Calculations on tetragonal AgTe2Y in P-421m with a thermal average over PBEsol's bands (fitted to HSE06's, with spin-orbit coupling) yield an electron conductivity effective mass (HSE06) of 0.476 m_e and a valence-band conductivity effective mass based on HSE06 bands of 0.439 m_e.

With PBEsol+U, on the structure from r2SCAN, of the electrons alone, at long wavelengths, we obtain for monoclinic Li2MnSe4Sn in Pc an index of refraction of 2.402 and a double refraction of 0.072.

Calculations on triclinic Li3Nb4O12V in P1 with r2SCAN, from the optical spectrum yield a plasma frequency of the Drude term of 1.12 eV.

Calculations on orthorhombic Ba3Cu2O5 in Immm with r2SCAN yield a ΔEf of -2.03 eV per atom.

With r2SCAN+rVV10, we obtain for monoclinic Hf3NaS6 in C2/m a theoretical band gap of 0.00 eV.

Calculations on rhombohedral Fe3Zr in R-3m with r2SCAN yield a volume per atom of 14.3 Å^3/atom.

With r2SCAN+rVV10, we obtain for the (01-13) face of CdI2-type cobalt(II) iodide an E_surf of 0.22 J/m^2.

With PBEsol, Reuss's bound at 300 K, we obtain for cubic N3Ti4 in Pm-3m a PBEsol Reuss bulk modulus KR at 300 K of 249.2 GPa.

Calculations on tetragonal Hf2Pt in I4/mmm with r2SCAN yield a K0 of 161 GPa.

Calculations on trigonal cesium nitrite (CsNO2) in P3121 with rev-vdW-DF2 yield a theoretical band gap of 2.33 eV.

Calculations on bcc cobalt with OFR2 yield a net spin moment of 1.81 μB per atom. In the lab, Co (Im-3m) shows a saturation moment per atom of 1.41 μB (bcc).

With Meep, on r2SCAN with the gap of HSE06, we obtain for orthorhombic GdLiO2 in Pnma a WGP ER (λ = 365 nm) of 0.0 dB and a wire-grid transmittance T at λ = 365 nm of 96 %.

With r2SCAN+rVV10, we obtain for cubic NbSe4Tl3 in I-43m a G-modulus of 8 GPa and an elastic modulus of 21 GPa.

Calculations on Na2Ge(OH)6 in R-3 with HSE06 yield a theoretical band gap of 6.27 eV.

Calculations on monoclinic LaS3Sb in P21/c with r2SCAN+rVV10 yield a lattice thermal conductivity along the a axis at 300 K from the Boltzmann transport equation with r2SCAN of 0.77 W/m-K, a r2SCAN lattice thermal conductivity κL in the b direction at 300 K from the phonon Boltzmann equation of 1.14 W/m-K, a lattice thermal conductivity along [001] at 300 K obtained by solving the BTE with r2SCAN force constants of 0.86 W/m-K, a Λ at κ_cum/κL = 0.5 (r2SCAN phonon BTE, 300 K) of 7.4 nm, a r2SCAN-BTE orientationally averaged lattice thermal conductivity at 300 K in the isotopically pure limit of 0.89 W/m-K and a four-phonon scattering fraction for heat-carrying modes at 300 K from the Boltzmann transport equation with r2SCAN of 16.0 %.

With r2SCAN, we obtain for monoclinic Ag4Ge2HgS7 in Cc a density ρ of 5.24 g/cc, an energy above the lowest-energy combination of other phases of 3 meV atom⁻¹ and a cohesive energy Ec of 3.18 eV per atom. As measured, it has a density of 5.321 g/cm³ (monoclinic, X-ray density).

With Boltzmann equation in the hybrid HSE06, we obtain for CaGaON in Pca21 (temperature: 300) a mean phonon thermal conductivity at 300 K from Boltzmann transport with the HSE06 hybrid functional of 8.93 W/m-K, a smallest principal value of the HSE06 BTE lattice thermal conductivity tensor at 300 K of 7.15 W/m-K, a HSE06 Boltzmann-transport lattice thermal conductivity anisotropy (highest/lowest direction) at 300 K of 1.49, a mean relative phonon linewidth at 300 K (BTE, HSE06) of 2.02 % and a coherence fraction κC/κL at 300 K (HSE06, BTE) of 6.57 %.

With anisotropic Eliashberg theory in r2SCAN, we obtain for orthorhombic Al5Pt3Tb2 in Cmc21 a Tc within anisotropic Migdal-Eliashberg theory at the r2SCAN level of 1.1 K.

Calculations on trigonal F6Mg2Mn in P-31m with r2SCAN (remark: without scattering by spins) yield a lattice thermal conductivity along the a axis at 300 K from the Boltzmann transport equation with r2SCAN of 8.63 W/m-K, a r2SCAN lattice thermal conductivity κL in the b direction at 300 K from the phonon Boltzmann equation of 8.63 W/m-K, a lattice thermal conductivity along [001] at 300 K obtained by solving the BTE with r2SCAN force constants of 6.77 W/m-K, a r2SCAN-BTE orientationally averaged lattice thermal conductivity at 300 K in the isotopically pure limit of 8.04 W/m-K and a largest principal value of the r2SCAN BTE lattice thermal conductivity tensor at 300 K of 8.63 W/m-K.

With r2SCAN, we obtain for Cu3InTe4 in P-4m2 a ΔEf of -0.19 eV per atom.

With r2SCAN, we obtain for CsCl-type yttrium antimonide a hyperbolic window width ΔE of 0.00 eV, a C* (CIE L*C*h) of 6, a L* of 69, an a* (CIE 1976 L*a*b*) of -3, a yellowness (b*) of -5 and a lowest principal plasma energy of 3.72 eV.

With Ziman's formula (on r2SCAN's electron-phonon coupling, with PBEsol's spin-orbit correction), we obtain for tetragonal lanthanum platinum borocarbide (LaPt2B2C) in I4/mmm a phonon-limited TCR at 300 K (r2SCAN, including any SOC correction) of 0.414 % per K.

With AMSET without the carriers' screening of phonons (r2SCAN's bands fitted to HSE06's, with spin-orbit coupling), we obtain for tetragonal Ag2BeSiTe4 in I-4 a ratio of POP to total scattering rate for holes in the pristine crystal at T = 300 K of 94 %, an AMSET peak σS² along the most favorable axis divided by σS² along the least favorable axis at equal p-type doping and 300 K of 1.7, a peak thermoelectric power factor (PF) for holes along the most favorable axis calculated with AMSET at 300 K of 9.0 μW/(cm K²), an AMSET-predicted p-type electrical conductivity at a carrier density of 10¹⁹ cm⁻³ and T = 300 K of 157 S/cm and a μp from AMSET at 300 K and 10¹⁹ holes/cm³ of 98 cm²/Vs.

Calculations on hexagonal NiSmTl in P-62m (element: Ni) with PBEsol, harmonic yield a minimum PBEsol ω_opt at Γ (< 0 if imaginary) of 61 cm-1, a PBEsol wavenumber of the highest mode at q = 0 with no LO-TO correction of 173 cm-1, a min ωph(q) over cell-doubling q (PBEsol, < 0 if imaginary) of 39 cm-1, a most negative imaginary-mode wavenumber calculated with the PBEsol functional (0 if none) of 0 cm-1, an ω_max (PBEsol phonons) of 183 cm-1 and a ⟨ωph⟩ from PBEsol of 104 cm-1.

With G0W0 with the Wannier-Mott model (from r2SCAN), we obtain for orthorhombic AlN2Y in Pmc21 (remark: estimated for the indirect exciton, with the direct one at 3.42 eV, and with the binding by the Wannier-Mott model) a theoretical Eg^opt (G0W0+BSE) of 2.76 eV.

With r2SCAN, we obtain for orthorhombic Er2NiS in Cmcm a G-modulus of 47 GPa and an elastic modulus of 121 GPa.

With r2SCAN, with independent particles, we obtain for rhombohedral C3Hf4Pd in R-3m a 248 nm k value of the film of 1.79 and a Re(ñ) of the film at 248 nm of 2.25.

With r2SCAN, we obtain for orthorhombic Ca2P2PtRh in Pmc21 a density ρ of 6.94 g/cc, an energy above the lowest-energy combination of other phases of 166 meV atom⁻¹, a cohesive energy Ec of 4.73 eV per atom and an electronic DOS g(EF) of 0.54 per eV per atom.

Calculations on MgHg2CdTe4 in I-4 with HSE06 yield a volume per atom of 34.9 Å^3/atom.

With r2SCAN, we obtain for monoclinic CoSc3Si3 in C2/m a ratio of the second-largest to the largest principal plasma energy of 0.74, a fraction of incident solar radiation absorbed by a flat surface of 50 %, a T_vis (daylight, 10 nm thick film) of 30 %, a localised surface plasmon Q factor (−ε1/ε2) for 633 nm light of 0.00, a spectral reflectance at 633 nm of 43 % and a polarised reflectance contrast ΔR at 633 nm of 5 points.

With a photodiode's simulation (drift-diffusion, with HSE06's gap and AMSET on r2SCAN's bands), we obtain for tetragonal Ba3OTe2 in P4/nmm (wavelength: 248, thickness: 2000, diameter: 80, bias: 5, gap: HSE06, bands: semilocal) a photodiode f_3dB of 1.48 GHz, a QE at 248 nm of 100 %, a η × f_3dB of 1.48 GHz and a saturation current density J_sat of 124.8 A/cm².

With r2SCAN, we obtain for hexagonal Ba3O9Ru2Zr in P63/mmc (remark: the magnetic order is undecided) a net spin moment of 0.13 μB per atom.